Al$_3$InB$_2$As$_6$ (P1), Si at the B position (site 1 of 2), 1 out of 4
functional: PBEsol
substitution energy: -1.01 eV

alpha-quartz GeO$_2$, Pd at the Ge position, 1 out of 9
functional: r2SCAN
substitution energy: 7.14 eV

Ga$_2$Co$_2$Ge (P-3m1), Tl at the Ga position, 1 out of 12
functional: r2SCAN+rVV10+SOC
remark: doubtful: it includes the strain energy of another functional's geometry
substitution energy: 1.69 eV

Na3MoCl6 (P-31c), Nb substituting for Mo, 1 in 4
functional: PBEsol
substitution energy: -1.05 eV